DFT results

r2SCAN meta-GGA gives MgRhF6 in R-3 an energy to give off F2 of 2.69 eV per molecule and a mass that the first step gives off as F2 of 7.9 %. r2SCAN meta-GGA predicts that rhombohedral CuF3 in R-3c, No. 167 has an energy to give off F2 of 2.30 eV per molecule and a mass that the first step gives off as F2 of 15.8 %.